## C on Si's site near the interface of nitrided SiO2 on 4H-SiC(11-20), 4-fold C-coordinated site in 4H-SiC, 3.7 Å away from interface 2
DFT-HSE06 results
remark: one site in one model; one charge is only metastable; this method missed its lab check
optical charge-transition level from charge -2 to -1, relative to the 4H-SiC VBM: 2.54 eV
relaxation energy after the vertical transition from charge -2 to -1: 0.84 eV
ΔQ (-1/-2): 1.4 amu^½ Å